Calculated properties

With PBE, we obtain for the (100) surface of orthorhombic PtSi (space group Pnma) (11.2 Å film) (remark: doubtful: it includes the strain energy of another functional's geometry) an E$_{surf}$ of 1.41 J m⁻².